DFT results

Compound & Symmetry & Case & expt. & Method & Remark & Result \\
\hline
O5 Ta2(010) surface & Pmmn, orthorhombic & film thickness 13.1 Å & O5 Ta2 (phase not stated): electron affinity = 3.3 eV & PBE & - & CBM depth below vacuum 4.56 eV \\
Co1 Si1 Ti1 & Pnma, orthorhombic & - & - & MACE-MPA-0 (machine-learned potential) & - & average volume per atom 13.1 Å³ per atom \\
Ge1 Sc2 Se4 & I-4m2, tetragonal & - & - & PBE & - & average volume per atom 23.8 Å³ per atom \\
CuPt-ordered Ga0.5Al0.5As(11-20) surface & R3m, rhombohedral & film thickness 6.1 Å & - & LDA & - & theoretical smallest direct gap 0.486 eV \\
O4 Ti1 V1(100) surface & Cmmm, orthorhombic & film thickness 6.4 Å & - & PBE & - & largest atomic spin magnetic moment 0.953 μ_B \\
Al1 Ga1 O3 & R3m, rhombohedral & two-dimensional (2D) nanosheet, 1 ML & - & PBE+D3(BJ) & doubtful & CBM depth below vacuum 6.88 eV \\
Cr1 N6 Ti4 W1 & C2/m, monoclinic & - & - & PBEsol & - & DOS near EF (about ±0.4 eV) 0.483 states/eV per atom; near-EF spin polarization 5.08 %; largest atomic spin magnetic moment 2.017 μ_B \\
Ge1 Ir1 Pt1 Si1 & Pmc21, orthorhombic & neutral iridium antisite on the silicon site, simulation box of 32 atoms & - & PBEsol & - & mean outward relaxation of the nearest neighbours around the defect 0.047 Å; maximum host-atom displacement Δr_max 0.271 Å \\